Simulation summary

Compound	Symmetry	Functional	Result
K2SnSbH	P21/m	r2SCAN+rVV10	b-axis electron effective mass 0.093 m_e; electron effective mass at 6° from [10−1] 0.26 m_e; effective electron mass at 23° to the a* axis 1.8 m_e
ZrAs₈O₁₈	C2/c	r²SCAN	b-axis electron effective mass 0.76 m_e; effective electron mass in the c direction 4.6 m_e; electron effective mass m* parallel to the reciprocal axis a* 29 m_e
GeO	Pca2₁	r2SCAN+rVV10	b-axis electron effective mass 0.73 m_e; conduction-band effective mass along a 0.95 m_e; effective electron mass in the c direction 1.4 m_e
Ba₈Bi₄O₁₇	P1	r²SCAN	effective mass of electrons at an angle of 4° to the crystallographic a axis 0.36 m_e; electron effective mass m_e* (4° off the b-axis) 0.50 m_e
C31H16BF13N2	P1	r2SCAN+rVV10	effective mass of electrons at an angle of 16° to the crystallographic c axis 7.1 m_e; effective electron mass at 17° to the a* axis 10 m_e; electron effective mass m_e* (10° off the b-axis) 34 m_e
AgC2N3	Pnma	r2SCAN+rVV10	conduction-band effective mass along a 0.38 m_e; b-axis electron effective mass 0.82 m_e; effective electron mass in the c direction 20 m_e
ReSbO2F8	P21/c	r2SCAN+rVV10	effective mass of electrons at an angle of 4° to the crystallographic a axis 25 m_e
Fe₃O₂(PO₄)₂	P2₁/c	r2SCAN+U	b-axis electron effective mass 10 m_e; electron effective mass at 9° from [101] 29 m_e
K₄La₃PrSe₈	R-3m	r2SCAN+rVV10	m_e* in the ab plane 0.66 m_e; effective electron mass in the c direction 0.77 m_e
CsYVBr₆	P312	r2SCAN+U+rVV10	m_e* in the ab plane 6.0 m_e; effective electron mass in the c direction 16 m_e
Pb₂ZrTiO₆	Pm	r²SCAN	effective electron mass in the c direction 0.75 m_e; b-axis electron effective mass 0.76 m_e
LaRhS₃	Pnma	r²SCAN	b-axis electron effective mass 0.54 m_e; effective electron mass in the c direction 0.83 m_e; conduction-band effective mass along a 1.7 m_e
C₇H₃F₃O₂	P2₁/c	r2SCAN+rVV10	conduction-band effective mass along a 2.5 m_e; b-axis electron effective mass 5.0 m_e
LaCe₂UO₈	Pmmm	r2SCAN+U	b-axis electron effective mass 9.3 m_e; conduction-band effective mass along a 12 m_e; effective electron mass in the c direction 14 m_e
C₄H₁₈B₁₂	C2/c	r2SCAN+rVV10	effective electron mass in the c direction 5.6 m_e; b-axis electron effective mass 9.4 m_e; electron effective mass m* parallel to the reciprocal axis a* 14 m_e
AlTe	Fmm2	r2SCAN+rVV10	conduction-band effective mass along a 0.20 m_e; b-axis electron effective mass 0.45 m_e; effective electron mass in the c direction 1.5 m_e
C₃H₆Cl₄N₃O₂P₃	Cmc2₁	r2SCAN+rVV10	effective electron mass in the c direction 1.4 m_e; conduction-band effective mass along a 1.4 m_e
NaPdInF6	P-31c	r²SCAN	m_e* in the ab plane 26 m_e
Na2IrAgH6	P-3m1	r²SCAN	m_e* in the ab plane 0.54 m_e; effective electron mass in the c direction 0.49 m_e
KCdGeP2	P-1	r2SCAN+rVV10	electron effective mass at 3° from [01−1] 0.35 m_e; electron effective mass at 8° from [1−1−1] 1.1 m_e; effective mass of electrons at an angle of 7° to the crystallographic a axis 1.4 m_e
Na₂MgP₂O₇	R32	r²SCAN	m_e* in the ab plane 0.58 m_e; effective electron mass in the c direction 0.59 m_e
Rb₂LiNbS₄	P-1	r2SCAN+rVV10	electron effective mass at 2° from [1−11] 1.9 m_e; electron effective mass at 12° from [111] 2.9 m_e; electron effective mass at 25° from [10−1] 3.9 m_e
TlInAl₂Cl₈	R-3	r2SCAN+rVV10	m_e* in the ab plane 1.3 m_e; effective electron mass in the c direction 1.3 m_e
K2InI3	Immm	r2SCAN+rVV10	b-axis electron effective mass 0.17 m_e; conduction-band effective mass along a 2.1 m_e; effective electron mass in the c direction 3.1 m_e